First-principles data

Calculations on Li2LaPd in Cmcm with r2SCAN meta-GGA yield a magnetic moment of 0.00 μB/atom.
With r2SCAN+rVV10, we obtain for LiBr3·H2O in Cm a magnetic moment of 0.00 μB/atom.
Calculations on orthorhombic ScPtZn in Pnma with r2SCAN meta-GGA yield a magnetic moment of 0.00 μB/atom.
Calculations on Pt5AlP in P4/mmm with r2SCAN meta-GGA yield a magnetic moment of 0.00 μB/atom.
Calculations on orthorhombic CsCeCuS3 in Cmcm with r2SCAN meta-GGA yield a magnetic moment of 0.00 μB/atom.
With r2SCAN+rVV10, we obtain for orthorhombic AgSn2SbTe4 in Cmmm a magnetic moment of 0.00 μB/atom.
Calculations on tetragonal Sr2Mg3PtZn4 in P4mm with DFT (PBEsol) yield a magnetic moment of 0.00 μB/atom.
Calculations on orthorhombic Ag2Pb3Bi in Fmm2 with r2SCAN meta-GGA yield a magnetic moment of 0.00 μB/atom.